Task: estimate the PBEsol result for bcc Ag.
Answer: density of states within about 0.2 eV of the Fermi level 0.279 states/eV per atom and mean Fermi velocity 13.76 10⁵ m/s

Task: estimate the vdW-DF3-opt1 result for Nb3Ru2Mo2 (R-3m).
Answer: density of states within about 0.2 eV of the Fermi level 0.931 states/eV per atom

Task: estimate the r2SCAN result for tetragonal Ga2B3N3P2 (I-4m2) (under 9 GPa) (remark: doubtful: the cell's symmetry or starting geometry may have kept it from a lower structure).
Answer: density of states within about 0.2 eV of the Fermi level 0.281 states/eV per atom

Q: What does PBEsol give for hexagonal ScNi3Si2 (P6/mmm) (constrained to the YNi3Si2 lattice)?
A: The density of states within about 0.2 eV of the Fermi level is 0.769 states/eV per atom and the largest spin moment on one atom is 0.000 μB.